First-principles data

Formula & Symmetry & Case & Functional & Enthalpy of formation [eV per atom] \\
\hline
Mg4ZnSiAl4 & Pmmm & 1 + 1 superlattice & HSE & 0.1 \\